DFT results

crystal & space group & theory & remark & result \\
\hline
Cd5SSe4 & R3m & Stillinger-Weber (force field) & - & average volume per atom 27 Å³ per atom \\
Zn₃Si₂GeP₆ & C2, monoclinic & r2SCAN+SOC & - & average volume per atom 19 Å³ per atom \\
Cu2Au7 & P-31m & PET-OMat-S (machine-learned potential) & - & bulk modulus B 134 GPa \\
SrLaGa₂ & Amm2, orthorhombic & DFT-PBEsol & - & VRH Poisson's ratio 0.271; polycrystalline longitudinal elastic wave velocity vl 3.591 km s⁻¹; vt (polycrystal) 2.011 km s⁻¹; elastic Debye temperature θD 219.0 K \\
PdCu₂Sn₂ & P-6m2, hexagonal & DFT-PBEsol & - & average volume per atom 18 Å³ per atom \\
InGa₃P₂Sb₂ & R3m, rhombohedral & LAK & doubtful: it includes the strain energy of another functional's geometry & enthalpy of formation -0.3 eV atom⁻¹ \\
HfS₂ & Pa-3, cubic & DFT (LDA) & - & energy relative to the 1T phase 256.8 meV/atom \\
Mn₂InB₂ & Cmmm, orthorhombic & BEEF-vdW & - & average volume per atom 11 Å³ per atom \\